First-principles data

Al substituting for Cu at the (211) twin boundary in θ-CuAl2, one antisite atom per 0.74 nm² | PBEsol (remark: not checked against measurements) | impurity segregation energy at the most favourable site with respect to a substitutional lattice site in bulk CuAl2 (negative = exothermic) -0.38 eV
Si substituting for Cu at the metastable form of the coincidence interface of Al-terminated θ-CuAl2(001) with Ta-terminated WC-type TaN(0001), substituting for Cu 2.8 Å from the interface plane, one solute atom per 1.08 nm², matched at 3:15 surface cells, rotated by 15°, TaN strained by 0.1% and -3.7% | r2SCAN (remark: not checked against measurements; an idealized interface, with no sites tried inside the TaN; the clean interface may be only metastable) | segregation energy relative to a substitutional site in bulk CuAl2 (negative = favorable segregation) 0.06 eV